Computed values

| Formula | Space group | Theory | Formation energy [eV/atom] |
|---|---|---|---|
| Ga5As2Sb3 | No. 119 | MACE-MPA-0+D3(BJ) (machine-learned potential) | -0.17 |
| intermetallic Cu7Ni | No. 225 | PET-OMat-S (machine-learned potential) | 0.00 |